Computed values

Compound & Symmetry & Theory & Remark & Result \\
\hline
Cu2Sb2Se5 & C2/m & r²SCAN+rVV10 & - & magnitude of e²qQ/h at the Sb site 211 MHz; highest-frequency Sb NQR line 63.2 MHz \\
Ca4AsTe2Br & P2/m & r²SCAN+rVV10 & - & principal EFG component V$_{zz}$ at the As site 2.96 ×10²¹ V/m²; As-site field-gradient asymmetry parameter 0.71; magnitude of e²qQ/h at the As site 22.2 MHz; highest-frequency As NQR line 12.0 MHz; principal EFG component V$_{zz}$ at the Br site -4.03 ×10²¹ V/m²; Br-site field-gradient asymmetry parameter 0.60 \\
Ni$_{15}$CuGe$_{4}$ & No. 123 & r²SCAN & - & formation energy per atom -0.2 eV atom⁻¹ \\
C14 SrMg2 & P63/mmc & r²SCAN & - & resistivity–mean free path product along the worst axis 22.0 ×10⁻¹⁶ Ω m² \\
NiPtZn$_{2}$ & No. 225 & r²SCAN & - & unscreened Drude plasma frequency ħω_p 6.63 eV; ħω of the lowest plasmon 13.98 eV; plasmonic FOM (−Re ε/Im ε) at 633 nm 0.11; fraction of incident sunlight absorbed by an opaque specimen 35 %; visible light transmittance of a 10 nm film 25 %; mean ε2 over 800–2500 nm (interband only, no Drude term) 21 \\
Ba$_{6}$Sr$_{2}$Ir & No. 71 & r²SCAN & - & relative change in magnetic moment per unit volumetric strain, (dM/M)/(dV/V) 0.50; bulk modulus under hydrostatic loading 9.8 GPa \\
ZrCuSi$_{2}$ & No. 129 & r²SCAN & - & mean Bader basin volume V$_{Bader}$ of Zr 13.8 Å^3; mean Bader basin volume V$_{Bader}$ of Cu 12.4 Å^3; mean Bader basin volume V$_{Bader}$ of Si 17.8 Å^3 \\
RbKMnCl$_{6}$ & No. 149 & HSE06 & - & computed minimum vertical gap between the valence and conduction bands 2.41 eV \\
Y$_{4}$CuSeS$_{2}$ & No. 10 & r²SCAN & metallic, and in good metals electrons carry most of the heat & Pugh ratio (K/G) 1.97; P-wave velocity V$_{P}$ 5.12 km s⁻¹; v$_{t}$ 2.82 km s⁻¹; average sound velocity 3.14 km s⁻¹; Debye temperature θ$_{D}$ 331 K; κ$_{min}$ 0.75 W m⁻¹ K⁻¹ \\
MnP$_{3}$O$_{9}$ & No. 9 & r²SCAN+U & - & electron effective mass 38.00 mₑ \\
KNa$_{2}$ZrF$_{8}$ & No. 10 & r²SCAN & - & formation energy per atom -3.2 eV atom⁻¹ \\
KAuS3 & C2/c & r²SCAN+rVV10 shifted to the HSE06 gap & - & index of refraction for b-polarized light (589 nm) 2.27; refractive index (589 nm, 13° from c) 2.35; RI at 589 nm (vibration direction 27° from a) 2.85 \\
Y$_{2}$Rh$_{3}$CuGa$_{4}$ & No. 115 & r²SCAN & - & 4d orbital population per Y atom (occupied states) 1.9; occupied Y 4d band center relative to the Fermi level -2.69 eV; 4d orbital population per Rh atom (occupied states) 8.4; occupied Rh 4d band center relative to the Fermi level -2.65 eV; 3d orbital population per Cu atom (occupied states) 9.7; occupied Cu 3d band center relative to the Fermi level -3.39 eV \\
Sr$_{2}$PdRhN$_{2}$ & No. 47 & r²SCAN & - & density of states at the Fermi level 0.36 per eV per atom \\
V2SiO5 & Fddd & r²SCAN+U & - & AFM ordering temperature (T$_{N}$) 205 K; T$_{ord}$ (mean field) 501 K; Curie-Weiss temperature θ$_{CW}$ -377 K; spin wave (SW) bandwidth W$_{SW}$ 145 meV; maximum magnon propagation speed 38 km s⁻¹; minimum spin-wave velocity 16 km s⁻¹ \\
TiV$_{2}$Mn & No. 71 & r²SCAN & - & V–Mn nearest-neighbor distance 2.48 Å; Ti–Mn nearest-neighbor distance 2.55 Å \\